[rev-vdW-DF2] Ti2SSe2Te [P3m1], +3% biaxial strain in the (0001) plane, other dimensions held: strain-induced change in total energy = 15.63 meV/atom, avg. in-plane stress (+ = tension) = 3.579 GPa
[PET-OMat-S (machine-learned potential)] CoO2, sheet, uniaxially strained in-plane by +3.2%, normal to a shortest lattice vector: strain-induced change in total energy = 9.103 meV/atom, in-plane uniaxial stress (+ tensile, − compressive) = 3.868 N/m
[PET-OMat-S (machine-learned potential)] trigonal Zn2SSe [P3m1], biaxially strained by +1.6% in the (0001) plane: strain-induced change in total energy = 4.453 meV/atom, avg. in-plane stress (+ = tension) = 1.956 GPa
[PET-OMat-S (machine-learned potential)] RbAgCuBr4 [P42/mmc], +2% biaxial strain in the (100) plane: strain-induced change in total energy = 2.106 meV/atom, avg. in-plane stress (+ = tension) = 0.444 GPa
[r2SCAN meta-GGA] Cu2S [Pn-3m], +3% biaxial strain in the (001) plane: strain-induced change in total energy = 1.379 meV/atom, avg. in-plane stress (+ = tension) = 0.413 GPa
[DFT (PBE)] rhombohedral Li2TaNbO6 [R-3], biaxially strained by -3% in the (11-20) plane: strain-induced change in total energy = 21.62 meV/atom, avg. in-plane stress (+ = tension) = -10.67 GPa
[DFT (PBEsol)] CdZnS2 [R3m], -1% biaxial strain in the (10-10) plane: strain-induced change in total energy = 1.676 meV/atom, avg. in-plane stress (+ = tension) = -1.070 GPa
[GFN1-xTB (tight binding)] orthorhombic B4N3As [Pmm2], biaxially strained by +1% in the (100) plane: strain-induced change in total energy = 3.360 meV/atom, avg. in-plane stress (+ = tension) = 6.917 GPa
[DFT (PBE)] orthorhombic MgAl2O4 [Imma], biaxially strained by +1.2% in the (010) plane: strain-induced change in total energy = 3.531 meV/atom, avg. in-plane stress (+ = tension) = 4.835 GPa
[PET-OMat-S (machine-learned potential)] rhombohedral Hf3Zr2C5 [R-3m], strained +3.6% in shear between [0001] and [1-100]: strain-induced change in total energy = 9.081 meV/atom, stress in shear = 6.425 GPa
[RPBE] Y2O3 [R-3c], +1.5% biaxial strain in the (0001) plane: strain-induced change in total energy = 5.855 meV/atom, avg. in-plane stress (+ = tension) = 4.132 GPa
[EAM (force field)] tetrataenite (NiFe), biaxially strained by +2% in the (001) plane: strain-induced change in total energy = 3.481 meV/atom, avg. in-plane stress (+ = tension) = 2.429 GPa
[DFT (PBE)] CdHgBr4, sheet, uniaxially strained in-plane by +3.2%, normal to a shortest lattice vector: strain-induced change in total energy = 1.959 meV/atom, in-plane uniaxial stress (+ tensile, − compressive) = 0.436 N/m
[DFT-LDA] cubic CaF2, -0.75% [110] uniaxial strain (remark: doubtful: it includes the strain energy of another functional's geometry): strain-induced change in total energy = -1.199 meV/atom
[Stillinger-Weber (force field)] zinc-blende ZnS [F-43m], strained +1.5% in shear between [110] and [001]: strain-induced change in total energy = 0.329 meV/atom, stress in shear = 0.360 GPa
[DFT-LDA] TlSe-type InGaSe2 [I4/mcm], +1.5% (110) biaxial strain, out-of-plane dimension fixed: strain-induced change in total energy = 3.174 meV/atom, avg. in-plane stress (+ = tension) = 1.366 GPa